First-principles data

Nb$_{4}$Co (space group Fmmm) by r2SCAN+rVV10 → mean atomic volume 16.3 A^3/atom
Zr$_{2}$PdP$_{3}$ (space group P-4m2) by r2SCAN meta-GGA → mean atomic volume 17.3 A^3/atom